Computed values

r²SCAN run on InGa2BN4 (space group R3m) (remark: doubtful: two programs disagree under PBEsol) finished: formation energy = -0.27 eV per atom
GGA-PBEsol run on Zr2MoAu (space group Fm-3m) finished: formation energy = -0.28 eV per atom
r²SCAN run on KAg2SbSe3S (space group Cm) (remark: doubtful: it relaxed to a cell whose proportions differ from the given one's by over 8%) finished: formation energy = -0.47 eV per atom
LDA run on NaAgO2 (space group C2/c) finished: formation energy = -0.87 eV per atom